Calculated properties

Ta2W2Mo (space group I4mm) | HISS+SOC | density of electronic states g(E) within roughly 0.2 eV on either side of the Fermi level 0.423 states/eV per atom
lutetium nickel phosphide (LuNi2P2) (space group P-3m1) | LDA | density of electronic states g(E) within roughly 0.2 eV on either side of the Fermi level 0.763 states/eV per atom
CaCuIn5 (space group P4/mmm) | PBEsol | density of electronic states g(E) within roughly 0.2 eV on either side of the Fermi level 0.410 states/eV per atom | G_VRH 16.44 GPa | E_VRH 44.70 GPa | elastic stiffness constant C11 88.02 GPa | elastic stiffness constant C12 29.19 GPa | elastic stiffness constant C13 42.14 GPa
TiVGe (space group P4/nmm), +2.4% shear strain between [001] and [110] | PBEsol | density of electronic states g(E) within roughly 0.2 eV on either side of the Fermi level 0.542 states/eV per atom | directionally averaged bare plasma frequency 3.780 eV | direction-averaged ρλ 13.51 10⁻¹⁶ Ω m² | total energy per atom referenced to zero strain 2.419 meV/atom | τ_shear 2.195 GPa
hafnium nickel germanide (HfNi2Ge) (space group P63/mmc) | LAK | density of electronic states g(E) within roughly 0.2 eV on either side of the Fermi level 0.638 states/eV per atom
tetragonal monostrontium ruthenate (space group I4/mcm), +2% uniaxial deformation along [001], cell otherwise fixed | PBEsol | density of electronic states g(E) within roughly 0.2 eV on either side of the Fermi level 0.503 states/eV per atom | spin polarization near the Fermi level -16.92 % | maximum site-projected spin moment 1.012 Bohr magnetons | total energy per atom referenced to zero strain 4.641 meV/atom | applied uniaxial stress (σ > 0 for tension) 6.034 GPa [lab value: unstrained SrRuO3 (perovskite, Pnma): ordered moment = 1.4 μB (for Ru, neutron diffraction)]
CaTi2Ir2 intermetallic (space group I4/mmm) | PBEsol+U | density of electronic states g(E) within roughly 0.2 eV on either side of the Fermi level 0.819 states/eV per atom
calcium silver germanide (CaAg2Ge2) (space group I4/mmm) | LDA | density of electronic states g(E) within roughly 0.2 eV on either side of the Fermi level 0.301 states/eV per atom